DFT results

* TlRh15B16O48 [R-3, rhombohedral]: B3LYP heat of formation -1.8 eV per atom
* WCuYO6 [Pna21, orthorhombic]: r2SCAN+U heat of formation -2.3 eV per atom
* Sn4AgSe5 [I4/m, tetragonal]: r2SCAN+rVV10 heat of formation -0.4 eV per atom
* Ag2MgSiO4 [Pc]: r2SCAN+rVV10 heat of formation -2.0 eV per atom
* Mg2In2Se5 [R3m]: r2SCAN+rVV10 heat of formation -1.0 eV per atom
* dimanganese boride [Cmcm, orthorhombic]: r²SCAN heat of formation -0.3 eV per atom [experiment: Mn2B (tetragonal, I4/mcm): formation enthalpy -91.6 kJ/mol, or -0.316 eV/atom (298 K)]
* ThBaS4 [P21, monoclinic]: rev-vdW-DF2 heat of formation -1.9 eV per atom
* Ca2YGa3HfSi2O14 [C2]: HSE06 heat of formation -2.9 eV per atom
* W4BaN6 [Pmm2, orthorhombic]: r²SCAN heat of formation -0.7 eV per atom
* GaAg2BSe4 [I-4, tetragonal]: HSE06 heat of formation -0.4 eV per atom
* X1-lanthanum oxyorthosilicate: r²SCAN heat of formation -3.6 eV per atom
* MgAuGa [P-62m]: r²SCAN heat of formation -0.4 eV per atom
* barium oxide [P63/mmc, hexagonal]: PBEsol heat of formation -2.6 eV per atom [experiment: BaO (Fm-3m): formation enthalpy -133 kcal/mol (298 K)]
* Al2Dy2SrO7 [I4/mmm, tetragonal]: r²SCAN heat of formation -3.6 eV per atom
* Bi7Cs3O9Te3 [P63cm, hexagonal]: r²SCAN heat of formation -1.1 eV per atom
* Cu8Ba3KS8 [Pm, monoclinic]: r²SCAN heat of formation -1.0 eV per atom
* TaZr3Hf2C3N3 [P2/m, monoclinic]: r²SCAN heat of formation -1.5 eV per atom
* Al4Zn4Mg3Cu6Se16 [P1, triclinic]: r²SCAN heat of formation -0.8 eV per atom
* Bi7Pa3Y4 [C2/m, monoclinic]: r²SCAN heat of formation -0.7 eV per atom
* In7GeCAs7S32 [P1, triclinic], no spin: r2SCAN+rVV10 heat of formation -0.2 eV per atom
* Ti11Hf35Bi2O96 [Cm, monoclinic]: r²SCAN heat of formation -3.5 eV per atom
* Ni17Lu2 [P63/mmc, hexagonal]: r²SCAN heat of formation -0.2 eV per atom
* Mo2ZnLi2O8 [R3, rhombohedral]: r2SCAN+U heat of formation -2.0 eV per atom
* Ir6RuLi3 [P-6m2, hexagonal]: r2SCAN+rVV10 heat of formation 0.0 eV per atom